V_O with 2 added F near the a-Al2O3/a-InGaZnO4 interface, 1.6 Å from interface 2 on the amorphous InGaZnO4 side by r2SCAN (remark: one site in one model; includes a wider rearrangement of the stack; a lower structure may be missing; its depth differs with its charge; not checked against measurements) -> Eb (positive = bound) vs. 2 isolated interstitial F atoms 6.3 Å into a-InGaZnO4, EF at the VBM of a-InGaZnO4 1.22 eV